DFT results

At the r2SCAN+rVV10 level, Ba6Se5Te (C2/m) (at 300 kelvin) shows a lattice thermal conductivity of 4.7 W/(m K), an isotopically pure lattice thermal conductivity of 4.8 W/(m K), a lattice thermal conductivity in 100 nm grains of 3.2 W/(m K), a lattice thermal diffusivity of 4.3 mm²/s, an isochoric heat capacity of 1.09 MJ/(m³ K) and a heat capacity weighted anharmonic linewidth percent of frequency of 1.0. According to r2SCAN+rVV10, VTe (P4/nmm) (at 300 K) has a lattice thermal conductivity of 9.1 W/(m K), an isotopically pure lattice thermal conductivity of 9.3 W/(m K), a lattice thermal conductivity in 100 nm grains of 5.8 W/(m K), a lattice thermal diffusivity of 6.0 mm²/s, an isochoric heat capacity of 1.52 MJ/(m³ K) and a heat capacity weighted anharmonic linewidth percent of frequency of 0.80. According to r2SCAN, Li3Sr2C6O6N6F (P63/m) (at 600 K) has a lattice thermal conductivity of 1.3 W/(m K), an isotopically pure lattice thermal conductivity of 1.4 W/(m K), a lattice thermal conductivity in 100 nm grains of 1.3 W/(m K), a lattice thermal diffusivity of 0.41 mm²/s, an isochoric heat capacity of 3.23 MJ/(m³ K) and a heat capacity weighted anharmonic linewidth percent of frequency of 7.2. According to r2SCAN, YBO3 (P-1) (at 300 K) has a lattice thermal conductivity (a) of 3.8 W/(m K), a lattice thermal conductivity (b) of 4.0 W/(m K) and a lattice thermal conductivity (c) of 3.5 W/(m K). According to r2SCAN, Hf2N2S (P63/mmc) (at 300 kelvin) has a lattice thermal conductivity (a) of 22 W/(m K), a lattice thermal conductivity (b) of 22 W/(m K) and a lattice thermal conductivity (c) of 11 W/(m K). At the r2SCAN level, Ca3Cu2O5 (Immm) (at 300 K) shows a lattice thermal conductivity (a) of 7.4 W/(m K), a lattice thermal conductivity (b) of 9.3 W/(m K) and a lattice thermal conductivity (c) of 6.6 W/(m K). At the r2SCAN level, Rb4Mg3H10 (Cmce) (at 300 K) shows a lattice thermal conductivity of 1.7 W/(m K), an isotopically pure lattice thermal conductivity of 1.8 W/(m K), a lattice thermal conductivity in 100 nm grains of 1.3 W/(m K), a lattice thermal diffusivity of 1.2 mm²/s, an isochoric heat capacity of 1.48 MJ/(m³ K) and a heat capacity weighted anharmonic linewidth percent of frequency of 3.8. At the r2SCAN+rVV10 level, ordered MgTe0.8Se0.2 (P3m1) (at 300 kelvin) shows a lattice thermal conductivity (a) of 8.8 W/(m K), a lattice thermal conductivity (b) of 8.8 W/(m K) and a lattice thermal conductivity (c) of 5.0 W/(m K).